r²SCAN predicts that the Vac_S^0 defect in ordered Mg0.4Zn0.6S0.2Se0.8 (R3m, rhombohedral) (40-atom cell, from the pure elements) has an energy of formation of 3.91 eV.
GGA-PBEsol gives the In_Sr defect (4-fold site) in SrHfO3 (Cmcm, orthorhombic) (1 in 8) an energy of substitution of 5.22 eV.
r2SCAN+D3(BJ) gives Y2CuSe(100) surface (Cmcm, orthorhombic) (15.4 Å film) an E_vac − EF of 2.85 eV.
r²SCAN predicts that Rb2PdBr4Cl2 (I4/mmm, tetragonal) has a CBM effective mass of 0.55 m₀.
r²SCAN predicts that Cd2MnHgTe4 (Pmm2, orthorhombic) has a maximum atom-resolved spin moment of 4.498 μB.
r2SCAN+D3(BJ) gives a neutral Ga vacancy (next to 1 Ga and 3 Se) in InGa3Se3S (R3m) (32-atom cell, from the pure elements) an energy of formation of 3.19 eV.
GGA-PBEsol predicts that Ti3Fe2Ru4Si3 (Imm2, orthorhombic) has a bulk modulus B0 of 259 GPa.
GGA-PBEsol predicts that the Sn_Rh defect in Nb3Rh (Pm-3n, cubic) (1 in 8) has an electronic density of states near the Fermi level (within about 0.4 eV) of 0.930 states/eV per atom.
GGA-PBEsol gives Cr3C2(0001) surface (R-3c, rhombohedral) (9.1 Å film) an E_vac − EF of 5.69 eV.
HSE gives Li3CeBi2(10-10) surface (P-3m1, trigonal) (12.1 Å film) (remark: doubtful: it includes the strain energy of another functional's geometry) a specific surface energy of 0.88 J m⁻².
r²SCAN predicts that SnGe5C2 (P1) has a unit-cell parameter a of 3.707 Å, a b-axis length of 6.299 Å and a c lattice constant of 6.506 Å.
r²SCAN gives Ru2Si(100) surface (C2/m, monoclinic) (9.7 Å film) an electronic density of states near the Fermi level (within about 0.2 eV) of 0.793 states/eV per atom.
GGA-PBEsol gives the Ag_Cu defect in LaCu2Al3 (P6/mmm, hexagonal) (1 in 18) an energy of substitution of 0.19 eV.
GGA-PBEsol gives NaH (Fm-3m, cubic) a bulk modulus B0 of 24 GPa. Measurements on it find a bulk modulus of 19 GPa (NaCl).
r2SCAN+rVV10 gives a neutral Te interstitial in ZrPdTe4 (P-3m1) (24-atom cell, from the pure elements) an energy of formation of 2.54 eV.
GGA-PBEsol predicts that the Vac_Ni^0 defect (9-fold site) in Hf3Ni4Si2 (P31m, trigonal) (27-atom cell) has an electronic density of states near the Fermi level (within about 0.4 eV) of 0.681 states/eV per atom.
HSE gives the (10-11) surface of Cu7In6 (R-3m) (4.4 Å film) an electronic density of states near the Fermi level (within about 0.2 eV) of 0.411 states/eV per atom.
r2SCAN+D3(BJ)-ATM gives CaPd2Zn2(100) surface (I4/mmm, tetragonal) (4.1 Å film) an E_vac − EF of 3.87 eV.
GGA-PBEsol predicts that the Vac_C^0 defect (site 5 of 7) in Hf3Nb3TiC7 (Cm, monoclinic) (42-atom cell, from the pure elements) has an energy of formation of 0.31 eV.
HSE gives Y8Cu3Au3Zn2 (I4/mmm, tetragonal) an electronic density of states near the Fermi level (within about 0.4 eV) of 0.515 states/eV per atom.
r2SCAN+rVV10 gives the Te_As defect in luzonite (Cu3AsS4) (1 in 5) an electronic density of states near the Fermi level (within about 0.4 eV) of 0.284 states/eV per atom.
HSE predicts that the (010) surface of CaP4 (P21/c) (5.2 Å film) has a specific surface energy of 0.75 J m⁻².
HSE predicts that the (001) surface of EuIrSn2 (Cmcm) (7.5 Å film) (remark: doubtful: it includes the strain energy of another functional's geometry) has a specific surface energy of 1.00 J m⁻².
GGA-PBEsol gives HfNb2VC4(100) surface (I4/mmm, tetragonal) (4.4 Å film) a specific surface energy of 1.79 J m⁻².
r²SCAN predicts that the (110) surface of Ti2Ru5Al3 (P2/m) (11.1 Å film) has an E_vac − EF of 3.76 eV.
EAM (force field) gives Co2Pd2Ni5 (C2/m, monoclinic) (remark: without LO-TO splitting) a highest-frequency Γ mode without LO–TO splitting of 268 1/cm.
SevenNet-l3i5 (machine-learned potential) predicts that the Hg_Cu defect in Cu2ZnSiSe3Te (Cm, monoclinic) (1 in 8) has an energy of substitution of 0.50 eV.
HSE gives CaMgF4(010) surface (C2/c, monoclinic) (10.8 Å film) a specific surface energy of 0.48 J m⁻².
BEEF-vdW predicts that ordered Sc0.1Ga0.1Al0.8N (Cm, monoclinic) has a ΔHf of -1.29 eV/atom.
r²SCAN gives Al substituting for Sn (site 2 of 3) in AuCu2Sn3 (P-3m1) (1 in 18) a unit-cell parameter a of 4.187 Å, a c lattice constant of 15.60 Å, an average distance from the dopant site to its 6 nearest neighbors of 2.665 Å and a volume change per atom of -1.215 %.
CAM-B3LYP predicts that Ge substituting for Bi in SrBi2O6 (P-31m) (1 in 6) has a net μ_spin per cell of 1 μB and a maximum atom-resolved spin moment of 0.166 μB.
SevenNet-0 (machine-learned potential) predicts that Ti2VPd8 (C2/m) (remark: doubtful: it relaxed to a cell whose proportions differ from the given one's by over 8%) has a lowest zone-center optical phonon frequency (negative if imaginary) of -54.02 1/cm.